{"compound": "Zr₂Pd₄ZnGa", "space_group": "P6̄m2", "system": "superlattice, 2/2 stacking", "method": "DFT (PBEsol)", "DOS near EF (about ±0.4 eV) [states/eV per atom]": 0.565}
{"compound": "rock-salt TiN", "space_group": "Fm-3m", "method": "r2SCAN meta-GGA", "DOS near EF (about ±0.4 eV) [states/eV per atom]": 0.413}